{"formula": "tetragonal Y2CoGa8", "sg": "P4/mmm, No. 123", "case": "point defect Ga_i^{0}, vs. pure elements, 33 atoms/cell", "xc": "GGA-PBE", "remark": "doubtful", "energy of formation [eV]": 0.89}
{"formula": "monoclinic MgCdZn6O8", "sg": "Cm, No. 8", "xc": "mBJ", "conduction-band effective mass [m0]": 0.34}